compound  symmetry  system  method  remark  result
orthorhombic Cu<sub>2</sub>GeSe<sub>3</sub>  -  biaxially strained by -0.5% in the (001) plane  PET-MAD-S 1.6 (machine-learned potential)  without LO-TO splitting  highest-frequency Γ mode without LO–TO splitting 265 cm⁻¹
triclinic Mg<sub>4</sub>Sn<sub>3</sub>GeAs<sub>8</sub>  P1  -  DFT (PBEsol)  -  mean atomic volume 26.8 A^3/atom
orthorhombic Al<sub>3</sub>GaN<sub>2</sub>As<sub>2</sub>  Amm2  -  vdW-DF-cx  -  electronic density of states near the Fermi level (within about 0.4 eV) 0.174 states/eV per atom
tetragonal Hf<sub>3</sub>Co<sub>2</sub>Cu  P4/mmm  -  DFT (PBEsol)  -  mean atomic volume 15.5 A^3/atom
CsCd2BO3Cl2  R32  -  DFT (PBEsol)  -  θ<sub>D</sub> from elastic constants 173.1 K
monoclinic Ba<sub>3</sub>SiSe<sub>2</sub>S<sub>2</sub>O  Cm  -  DD-r2SCANH  -  calculated band gap 4.44 eV
monoclinic ZnCd<sub>3</sub>SSe<sub>2</sub>Te  Cm  +1% uniaxial strain parallel to [010]  hybrid DFT (HSE06)  -  lowest ω<sub>opt</sub>(Γ) (< 0 if imaginary) 35.90 cm⁻¹
NaGaH4  Cmcm  -  optB88-vdW  -  E<sub>f</sub> -0.15 eV/atom
rhombohedral Ru  R-3m  -  LDA (VWN)  -  electronic density of states near the Fermi level (within about 0.2 eV) 0.864 states/eV per atom; average Fermi velocity 5.433 10⁵ m/s
tetragonal Ta<sub>2</sub>Co  I4/mcm  -  DFT (PBEsol)  without LO-TO splitting  highest-frequency Γ mode without LO–TO splitting 333 cm⁻¹
rhombohedral ZrTiFeAl<sub>3</sub>  R3m  -  DFT-LDA  -  E<sub>f</sub> -0.43 eV/atom
Ga2AlAsSb2  Imm2  -  hybrid DFT (HSE06)  -  lowest ω<sub>opt</sub>(Γ) (< 0 if imaginary) 62.85 cm⁻¹